- MeOH adsorbed on fluorinated bixbyite Y2O3(111), with 3.1 bridging F per nm², coverage 0.52 × 10¹⁴ cm⁻², molecular state: rev-vdW-DF2//r2SCAN+rVV10 (remark: not checked against measurements) adsorption energy (negative if bound) -1.10 eV